Q: What does PBEsol ΔSCF on r²SCAN+rVV10 geometries give for a surface Hf atom (bonded to 6 O, and to Cl of the adsorbate; 1.3 Å below the adsorbate-free surface's top heavy atom; one of 2 alike) beside reacted SiH3Cl (split into SiH3 (on O) and Cl (on Hf)) on pristine (-111) facet of m-HfO2 (adsorbed at a surface density of 0.76 × 10¹⁴ per cm²) (remark: its lab check passed, but had no case like this; other products may be lower; less sure for a transition metal in a compound)?
A: The Hf 4f7/2 binding energy shift relative to the substrate peak is 0.14 eV.